First-principles data

Compound & Space group & System & measured & Functional & Result \\
\hline
AgBr$_2$Cs & P4/nmm & - & - & hybrid DFT (HSE06) & calculated minimum direct band gap 3.63 eV; calculated SOC-corrected band gap 3.13 eV \\
Br$_6$GeTlY & P312 & - & - & r2SCAN+rVV10 shifted to the HSE06 gap & photon energy hν at the 1 per micron onset of direct absorption 4.17 eV; calculated onset–gap separation (E$_{onset}$ − E$_{gap}$) 0.26 eV; photon energy hν at the 10 per micron onset of direct absorption 4.19 eV; 589 nm absorption coefficient due to k-conserving transitions 0.00 per μm; ideal solar cell efficiency η (thickness L = 0.5 μm, direct absorption) 0.0 % \\
GaOSY$_3$ & P2$_1$/m & - & - & DFT (r2SCAN) & DOS(E$_F$) 0.32 per eV per atom \\
La6Si2Te3S & C2/m & - & - & r2SCAN+rVV10 & DOS(E$_F$) 0.39 per eV per atom \\
V2Rh & C2/m & - & - & DFT (r2SCAN) & net magnetization 0.00 μ_B/atom \\
Ba$_2$GaSn$_2$ & Amm2 & - & - & DFT (r2SCAN) & Ba 5d contribution to N(E$_F$) in states per eV per Ba atom 0.35; Ga 4s contribution to N(E$_F$) in states per eV per Ga atom 0.044; Ga 4p contribution to N(E$_F$) in states per eV per Ga atom 0.43; Sn 5s contribution to N(E$_F$) in states per eV per Sn atom 0.050; Sn 5p contribution to N(E$_F$) in states per eV per Sn atom 0.39 \\
Ca$_2$MgO$_6$Pt & C2/m & - & - & DFT (r2SCAN) & E$_f$ -2.09 eV/atom \\
Ir$_3$Sb$_4$U$_3$ & I$\bar{4}$3d & 121Sb nuclear gamma resonance (NGR) spectrum & - & DFT (r2SCAN) & chemical isomer shift of antimony with respect to InSb 1.14 mm/s; Sb quadrupole coupling constant 3.08 mm/s; EFG V$_{zz}$ (Sb) -7.02 ×10²¹ V/m²; EFG asymmetry (Sb) 0.13 \\
C$_{12}$H$_{10}$Co$_2$O$_{11}$S$_2$ & C2/c & - & - & r2SCAN+rVV10 & n(O 2p) per atom summed over filled states 4.8; occupied O 2p band centre relative to the VBM -5.01 eV; n(S 3p) per atom summed over filled states 3.7; occupied S 3p band centre relative to the VBM -4.09 eV \\
AgF$_7$K$_3$ & Cm & - & - & DFT (r2SCAN) & V/N 16.8 A^3/atom \\
BaMg$_3$ & Cmcm & - & - & DFT (r2SCAN) & DOS(E$_F$) 0.63 per eV per atom \\
BiSe$_2$ & C2/m & - & - & hybrid DFT (HSE06) & calculated bandgap energy 1.41 eV \\
Rh$_2$Te$_2$Y$_7$ & Imm2 & - & - & DFT (r2SCAN) & EFG V$_{zz}$ (Rh) 11.7 ×10²¹ V/m²; EFG asymmetry (Rh) 0.40 \\
Cl$_6$CsOs & R$\bar{3}$m & - & - & r2SCAN+rVV10 & spacing between the uppermost valence band and the next one of like spin 0.00 eV \\
FePd & Pmma & - & FePd (L1_0, P4/mmm): magnetic anisotropy constant = 1.8 MJ/m³ (298 K), saturation magnetisation = 1.382 T (298 K) & r2SCAN with spin–orbit coupling & magnetic anisotropy constant K 0.74 MJ/m³; anisotropy energy E$_{ani}$ 0.13 meV per magnetic atom; μ₀H_K 1.2 T; hardness parameter κ 0.64; upper limit of the energy product 448 kJ/m³; μ₀M_spin 1.50 T \\
HfO$_3$Yb & Pnma & - & - & DFT (r2SCAN) & mean Bader atomic volume of ytterbium 14.0 Å³; mean Bader atomic volume of hafnium 10.0 Å³; mean Bader atomic volume of oxygen 13.2 Å³ \\